DFT results

At the vdW-DF3-opt1 level, Sr2IrNi [R3m, no. 160] shows a density of states within about 0.2 eV of the Fermi level of 1.316 states/eV per atom and a mean Fermi velocity of 2.140 10⁵ m/s.
At the PET-OMat-S (machine-learned potential) level, BaScRhO6 [P-31c, no. 163] (-2% biaxial strain in the (0001) plane) shows an energy relative to the unstrained cell of 6.306 meV/atom and a mean in-plane stress, positive in tension of -3.190 GPa.